{"compound": "WTe2 (tungsten telluride)", "system": "sheet, +1.6% uniaxial strain in its plane, at right angles to a shortest lattice vector, other dimensions held", "method": "PW91", "strain-induced change in total energy [meV per atom]": 2.447, "in-plane uniaxial stress (+ tensile, − compressive) [N/m]": 1.331}
{"compound": "RbMnSb (rubidium manganese antimonide)", "space_group": "P4/nmm", "system": "+3% biaxial strain in the (001) plane, other dimensions held", "method": "SevenNet-0 (machine-learned potential)", "strain-induced change in total energy [meV per atom]": 9.764, "average in-plane normal stress (+ tensile, − compressive) [GPa]": 1.395}
{"compound": "SnSi3CGe3", "space_group": "Cm", "system": "+3% biaxial strain in the (001) plane", "method": "GGA-PBEsol", "strain-induced change in total energy [meV per atom]": 18.23, "average in-plane normal stress (+ tensile, − compressive) [GPa]": 4.791}
{"compound": "InGaAl4N6 (indium gallium aluminum nitride)", "space_group": "Cm", "system": "+1.6% biaxial strain in the (100) plane, other dimensions held", "method": "PET-OMAD-S+D3(BJ) (machine-learned potential)", "strain-induced change in total energy [meV per atom]": 7.574, "average in-plane normal stress (+ tensile, − compressive) [GPa]": 6.556}
{"compound": "Sc4InAl2N7", "space_group": "R3m", "system": "+1.5% uniaxial strain along [1-100]", "method": "PET-OMat-S (machine-learned potential)", "strain-induced change in total energy [meV per atom]": 2.298, "tension-positive uniaxial stress [GPa]": 4.384}
{"compound": "Ga4TeSeS2", "space_group": "P3m1", "system": "+1.6% biaxial strain in the (0001) plane", "method": "SevenNet-0+D3(BJ) (machine-learned potential)", "strain-induced change in total energy [meV per atom]": 2.725, "average in-plane normal stress (+ tensile, − compressive) [GPa]": 1.136}
{"compound": "Fe2CoNiB4 (iron cobalt nickel boride)", "space_group": "Pm", "system": "+3% biaxial strain in the (010) plane", "method": "MACE-MPA-0 (machine-learned potential)", "strain-induced change in total energy [meV per atom]": 11.76, "average in-plane normal stress (+ tensile, − compressive) [GPa]": 7.863}
{"compound": "NaAg2Br2I", "space_group": "P3m1", "system": "+3% biaxial strain in the (11-20) plane", "method": "GGA-PBEsol", "strain-induced change in total energy [meV per atom]": 4.986, "average in-plane normal stress (+ tensile, − compressive) [GPa]": 1.004}
{"compound": "Cs2SnI6 double perovskite", "system": "+2% uniaxial strain along [111]", "method": "WC", "strain-induced change in total energy [meV per atom]": 1.396, "tension-positive uniaxial stress [GPa]": 0.527}
{"compound": "Cs2AgSbBr6 double perovskite", "space_group": "Fm-3m", "system": "-3% biaxial strain in the (001) plane", "method": "LDA", "strain-induced change in total energy [meV per atom]": 15.49, "average in-plane normal stress (+ tensile, − compressive) [GPa]": -2.760}
{"compound": "Mo3WS5Se3", "space_group": "P3m1", "system": "+1.6% biaxial strain in the (0001) plane, other dimensions held", "method": "MACE-MPA-0+D3(BJ) (machine-learned potential)", "strain-induced change in total energy [meV per atom]": 8.453, "average in-plane normal stress (+ tensile, − compressive) [GPa]": 4.369}
{"compound": "MgZn2O3", "space_group": "Cm", "system": "+2.4% biaxial strain in the (100) plane", "method": "GGA-PBEsol", "strain-induced change in total energy [meV per atom]": 7.414, "average in-plane normal stress (+ tensile, − compressive) [GPa]": 4.321}
{"compound": "rock-salt TiC", "space_group": "Fm-3m", "system": "+1% biaxial strain in the (111) plane", "method": "MEAM (force field)", "strain-induced change in total energy [meV per atom]": 2.978, "average in-plane normal stress (+ tensile, − compressive) [GPa]": 4.353}
{"compound": "Cu2O", "space_group": "Pn-3m", "system": "+2.4% biaxial strain in the (001) plane", "method": "CHGNet 0.3.0 (machine-learned potential)", "strain-induced change in total energy [meV per atom]": 0.932, "average in-plane normal stress (+ tensile, − compressive) [GPa]": 0.443}
{"compound": "Pd-Ni-Ag-In compound PdNi6AgIn4", "space_group": "Pmm2", "system": "+2.25% biaxial strain in the (001) plane, other dimensions held", "method": "PET-OMAD-S (machine-learned potential)", "strain-induced change in total energy [meV per atom]": 12.91, "average in-plane normal stress (+ tensile, − compressive) [GPa]": 5.389}
{"compound": "Cd2SeTe", "space_group": "R3m", "system": "+3% biaxial strain in the (0001) plane", "method": "SevenNet-l3i5 (machine-learned potential)", "strain-induced change in total energy [meV per atom]": 12.29, "average in-plane normal stress (+ tensile, − compressive) [GPa]": 1.931}
{"compound": "SnGe2Si", "space_group": "Cm", "system": "-3% uniaxial strain along [100]", "method": "PET-OMat-S (machine-learned potential)", "strain-induced change in total energy [meV per atom]": 8.052, "tension-positive uniaxial stress [GPa]": -3.307}
{"compound": "KMgP (potassium magnesium phosphide)", "space_group": "P4/nmm", "system": "-4.5% biaxial strain in the (110) plane, other dimensions held", "method": "GGA-PBE", "strain-induced change in total energy [meV per atom]": 27.58, "average in-plane normal stress (+ tensile, − compressive) [GPa]": -4.329}
{"compound": "GaB5As6", "space_group": "Pmm2", "system": "-1% uniaxial strain along [001]", "method": "GGA-PBEsol", "strain-induced change in total energy [meV per atom]": 1.009, "tension-positive uniaxial stress [GPa]": -1.985}
{"compound": "Ga6AlSb7 (gallium aluminum antimonide)", "space_group": "Imm2", "system": "+1% biaxial strain in the (001) plane", "method": "MACE-MPA-0 (machine-learned potential)", "strain-induced change in total energy [meV per atom]": 1.206, "average in-plane normal stress (+ tensile, − compressive) [GPa]": 0.641}
{"compound": "ZrTi2MoSi8 (zirconium titanium molybdenum silicide)", "space_group": "C222", "system": "-1.2% uniaxial strain along [001]", "method": "SevenNet-0 (machine-learned potential)", "strain-induced change in total energy [meV per atom]": 0.976, "tension-positive uniaxial stress [GPa]": -1.839}
{"compound": "B2 NiZn", "system": "-2.4% uniaxial strain along [001]", "method": "r²SCAN", "remark": "doubtful", "strain-induced change in total energy [meV per atom]": 0.158}
{"compound": "scheelite-type CaMoO4", "system": "-1.5% biaxial strain in the (001) plane, other dimensions held", "method": "r²SCAN", "strain-induced change in total energy [meV per atom]": 4.195, "average in-plane normal stress (+ tensile, − compressive) [GPa]": -3.616}
{"compound": "CdHgSeTe", "space_group": "P3m1", "system": "-0.5% uniaxial strain along [0001]", "method": "PBE+D3(BJ)", "strain-induced change in total energy [meV per atom]": 0.106, "tension-positive uniaxial stress [GPa]": -0.223}